Within r²SCAN+rVV10, AgTeSeCl [P21/c] is found to have a Vzz at the Cl nucleus of -7.68 ×10²¹ V/m², an EFG asymmetry parameter η at the Cl site of 0.55, a Cl quadrupolar coupling magnitude of 15.2 MHz and a highest Cl NQR frequency of 7.96 MHz.

Within r²SCAN+U, SrBi4Fe5O15 [P1] is found to have a Vzz at the Sr nucleus of 5.87 ×10²¹ V/m², an EFG asymmetry parameter η at the Sr site of 0.62, a Sr quadrupolar coupling magnitude of 43.3 MHz and a highest Sr NQR frequency of 6.99 MHz.

Within r²SCAN+U, BaCuInF7 [C2/c] is found to have a Vzz at the Ba nucleus of 2.86 ×10²¹ V/m², an EFG asymmetry parameter η at the Ba site of 0.60, a Ba quadrupolar coupling magnitude of 16.3 MHz, a highest Ba NQR frequency of 8.64 MHz, a Vzz at the Cu nucleus of -17.7 ×10²¹ V/m² and an EFG asymmetry parameter η at the Cu site of 0.32.

NaFeF6 [P42nm] was studied in r²SCAN+U, where its Vzz at the Na nucleus equals -0.187 ×10²¹ V/m², its EFG asymmetry parameter η at the Na site equals 0.01, its Na quadrupolar coupling magnitude equals 0.470 MHz, its highest Na NQR frequency equals 0.235 MHz, its Vzz at the Fe nucleus equals 0.02 ×10²¹ V/m² and its EFG asymmetry parameter η at the Fe site equals 0.41.

Within r²SCAN+rVV10, Cs4IrH6 [R-3c] is found to have a Vzz at the H nucleus of 1.12 ×10²¹ V/m², an EFG asymmetry parameter η at the H site of 0.00, a H quadrupolar coupling magnitude of 0.078 MHz and a highest H NQR frequency of 0.058 MHz.

Within r²SCAN+rVV10, CaAgCl3 [C2/m] is found to have a Vzz at the Ag nucleus of 9.59 ×10²¹ V/m², an EFG asymmetry parameter η at the Ag site of 0.24, a Vzz at the Ca nucleus of 0.90 ×10²¹ V/m², an EFG asymmetry parameter η at the Ca site of 0.56, a Ca quadrupolar coupling magnitude of 0.886 MHz and a highest Ca NQR frequency of 0.184 MHz.

Within r²SCAN, Rb2IrH7 [C2/c] is found to have a Vzz at the Rb nucleus of 3.16 ×10²¹ V/m², an EFG asymmetry parameter η at the Rb site of 0.28, a Rb quadrupolar coupling magnitude of 10.2 MHz and a highest Rb NQR frequency of 5.16 MHz.

Within r²SCAN, Hf2TiNi4Ge4 [Immm] is found to have a Vzz at the Hf nucleus of -10.6 ×10²¹ V/m², an EFG asymmetry parameter η at the Hf site of 0.79, a Hf quadrupolar coupling magnitude of 866 MHz, a highest Hf NQR frequency of 173 MHz, a Vzz at the Ti nucleus of -1.03 ×10²¹ V/m² and an EFG asymmetry parameter η at the Ti site of 0.65.

LaAu2InAl [P4/nmm] was studied in r²SCAN, where its Vzz at the La nucleus equals 6.19 ×10²¹ V/m², its EFG asymmetry parameter η at the La site equals 0.00, its La quadrupolar coupling magnitude equals 30.8 MHz, its highest La NQR frequency equals 6.60 MHz, its Vzz at the In nucleus equals -5.57 ×10²¹ V/m² and its EFG asymmetry parameter η at the In site equals 0.00.

Within r²SCAN, Mg3Ni20B6 [Fm-3m] is found to have a Vzz at the B nucleus of 0.10 ×10²¹ V/m², an EFG asymmetry parameter η at the B site of 0.00, a B quadrupolar coupling magnitude of 0.103 MHz and a highest B NQR frequency of 0.051 MHz.

SbHSF10 [P21/c] was studied in r²SCAN+rVV10, where its Vzz at the Sb nucleus equals 5.85 ×10²¹ V/m², its EFG asymmetry parameter η at the Sb site equals 0.96, its Sb quadrupolar coupling magnitude equals 76.8 MHz, its highest Sb NQR frequency equals 20.4 MHz, its Vzz at the H nucleus equals 3.75 ×10²¹ V/m² and its EFG asymmetry parameter η at the H site equals 0.01.

CmIn [P4/mmm] was studied in r²SCAN, where its Vzz at the In nucleus equals -15.3 ×10²¹ V/m², its EFG asymmetry parameter η at the In site equals 0.00, its In quadrupolar coupling magnitude equals 286 MHz and its highest In NQR frequency equals 47.7 MHz.

Within r²SCAN, Ni2InSn2 [Pmmn] is found to have a Vzz at the In nucleus of 7.18 ×10²¹ V/m², an EFG asymmetry parameter η at the In site of 0.58, an In quadrupolar coupling magnitude of 134 MHz and a highest In NQR frequency of 21.7 MHz.

Within r²SCAN, Ti4PdZn3 [Pmma] is found to have a Vzz at the Pd nucleus of 2.92 ×10²¹ V/m², an EFG asymmetry parameter η at the Pd site of 0.87, a Pd quadrupolar coupling magnitude of 46.6 MHz and a highest Pd NQR frequency of 12.6 MHz.

FeRh3 [P63/mmc] was studied in r²SCAN, where its Vzz at the Fe nucleus equals 0.31 ×10²¹ V/m², its EFG asymmetry parameter η at the Fe site equals 0.99, its Vzz at the Rh nucleus equals -1.01 ×10²¹ V/m² and its EFG asymmetry parameter η at the Rh site equals 0.69.

Within r²SCAN, NaAlP2O7 [P21/c] is found to have a Vzz at the Na nucleus of -1.18 ×10²¹ V/m², an EFG asymmetry parameter η at the Na site of 0.20, a Na quadrupolar coupling magnitude of 2.96 MHz, a highest Na NQR frequency of 1.49 MHz, a Vzz at the Al nucleus of -0.40 ×10²¹ V/m² and an EFG asymmetry parameter η at the Al site of 0.72.

Zr3Co2CuAl3 [P-62m] was studied in r²SCAN, where its Vzz at the Zr nucleus equals 6.16 ×10²¹ V/m², its EFG asymmetry parameter η at the Zr site equals 0.32, its Zr quadrupolar coupling magnitude equals 26.2 MHz, its highest Zr NQR frequency equals 7.71 MHz, its Vzz at the Co nucleus equals 8.48 ×10²¹ V/m² and its EFG asymmetry parameter η at the Co site equals 0.00.

SrAuScSe3 [Pnma] was studied in r²SCAN, where its Vzz at the Sr nucleus equals 2.83 ×10²¹ V/m², its EFG asymmetry parameter η at the Sr site equals 0.20, its Sr quadrupolar coupling magnitude equals 20.9 MHz, its highest Sr NQR frequency equals 3.47 MHz, its Vzz at the Sc nucleus equals -1.40 ×10²¹ V/m² and its EFG asymmetry parameter η at the Sc site equals 0.58.

Within r²SCAN+rVV10, C16H8O10V2 [I4122] is found to have a Vzz at the V nucleus of -6.97 ×10²¹ V/m², an EFG asymmetry parameter η at the V site of 0.98, a V quadrupolar coupling magnitude of 8.77 MHz and a highest V NQR frequency of 1.69 MHz.

Within r²SCAN+rVV10, Tl2AgCuI4 [I-42m] is found to have a Vzz at the Tl nucleus of -4.35 ×10²¹ V/m², an EFG asymmetry parameter η at the Tl site of 0.27, a Vzz at the Ag nucleus of -4.03 ×10²¹ V/m², an EFG asymmetry parameter η at the Ag site of 0.00, a Vzz at the Cu nucleus of -0.87 ×10²¹ V/m² and an EFG asymmetry parameter η at the Cu site of 0.00.

RbPb2LaCl8 [Pmmm] was studied in r²SCAN+rVV10, where its Vzz at the La nucleus equals 3.98 ×10²¹ V/m², its EFG asymmetry parameter η at the La site equals 0.39, its La quadrupolar coupling magnitude equals 19.8 MHz and its highest La NQR frequency equals 4.19 MHz.

Ca2AgSi3 [Fddd] was studied in r²SCAN, where its Vzz at the Ag nucleus equals 14.5 ×10²¹ V/m² and its EFG asymmetry parameter η at the Ag site equals 0.03.

Ca3Ni8Sn [R3m] was studied in r²SCAN, where its Vzz at the Sn nucleus equals 0.86 ×10²¹ V/m² and its EFG asymmetry parameter η at the Sn site equals 0.00.

YSc2SnB [P4/mmm] was studied in r²SCAN, where its Vzz at the Y nucleus equals -21.1 ×10²¹ V/m², its EFG asymmetry parameter η at the Y site equals 0.00, its Vzz at the Sc nucleus equals -12.3 ×10²¹ V/m², its EFG asymmetry parameter η at the Sc site equals 0.02, its Sc quadrupolar coupling magnitude equals 65.4 MHz and its highest Sc NQR frequency equals 14.0 MHz.

Within r²SCAN+rVV10, KTmMnTe3 [Cmcm] is found to have a Vzz at the K nucleus of 0.156 ×10²¹ V/m², an EFG asymmetry parameter η at the K site of 0.91, a K quadrupolar coupling magnitude of 0.227 MHz, a highest K NQR frequency of 0.128 MHz, a Vzz at the Mn nucleus of -2.17 ×10²¹ V/m² and an EFG asymmetry parameter η at the Mn site of 0.50.

Within r²SCAN, LaZrAs2 [R-3m] is found to have a Vzz at the La nucleus of -0.29 ×10²¹ V/m², an EFG asymmetry parameter η at the La site of 0.00, a La quadrupolar coupling magnitude of 1.46 MHz, a highest La NQR frequency of 0.313 MHz, a Vzz at the Zr nucleus of -1.86 ×10²¹ V/m² and an EFG asymmetry parameter η at the Zr site of 0.00.

KDySiS4 [P21] was studied in r²SCAN, where its Vzz at the K nucleus equals 0.87 ×10²¹ V/m², its EFG asymmetry parameter η at the K site equals 0.42, its K quadrupolar coupling magnitude equals 1.27 MHz, its highest K NQR frequency equals 0.653 MHz, its Vzz at the Si nucleus equals -1.09 ×10²¹ V/m² and its EFG asymmetry parameter η at the Si site equals 0.61.

BaP2TeS8 [R-3] was studied in r²SCAN, where its Vzz at the Ba nucleus equals 2.41 ×10²¹ V/m², its EFG asymmetry parameter η at the Ba site equals 0.00, its Ba quadrupolar coupling magnitude equals 13.7 MHz, its highest Ba NQR frequency equals 6.86 MHz, its Vzz at the P nucleus equals -1.95 ×10²¹ V/m² and its EFG asymmetry parameter η at the P site equals 0.00.

Within r²SCAN+rVV10, C16H24N2NiO10S2 [P-1] is found to have a Vzz at the N nucleus of 4.03 ×10²¹ V/m², an EFG asymmetry parameter η at the N site of 0.63, a N quadrupolar coupling magnitude of 1.99 MHz, a highest N NQR frequency of 1.81 MHz, a Vzz at the Ni nucleus of 1.66 ×10²¹ V/m² and an EFG asymmetry parameter η at the Ni site of 0.17.

Within r²SCAN+rVV10, CsAg3Br6 [P1] is found to have a Vzz at the Cs nucleus of 4.71 ×10²¹ V/m², an EFG asymmetry parameter η at the Cs site of 0.51, a Cs quadrupolar coupling magnitude of 0.391 MHz and a highest Cs NQR frequency of 0.082 MHz.

Within r²SCAN, TiNbGa6 [P4/mmm] is found to have a Vzz at the Ti nucleus of -1.56 ×10²¹ V/m², an EFG asymmetry parameter η at the Ti site of 0.00, a Ti quadrupolar coupling magnitude of 9.34 MHz, a highest Ti NQR frequency of 2.00 MHz, a Vzz at the Nb nucleus of -5.26 ×10²¹ V/m² and an EFG asymmetry parameter η at the Nb site of 0.00.

Within r²SCAN+rVV10, Ta2CSb2 [R-3m] is found to have a Vzz at the Ta nucleus of -1.71 ×10²¹ V/m², an EFG asymmetry parameter η at the Ta site of 0.00, a Ta quadrupolar coupling magnitude of 131 MHz, a highest Ta NQR frequency of 28.1 MHz, a Vzz at the C nucleus of 0.00 ×10²¹ V/m² and a Vzz at the Sb nucleus of -33.1 ×10²¹ V/m².